Calculations on the band of the antisymmetric N-C stretch of CH3 bonded to N (the higher in wavenumber of 2 such; one mode per cell) at the reacting site after the step O-H* + SiMe2(NMe2)2 → O-SiMe(NMe2)2* + CH4 on amorphous SiO2 with 4.1 OH per nm² (1.5 nm² cell) with r²SCAN+rVV10 (remark: not checked against measurements; one small patch, and a learned potential made the glass; the product may have lower forms) yield a surface-normal component of the infrared intensity per cell of 39 km/mol.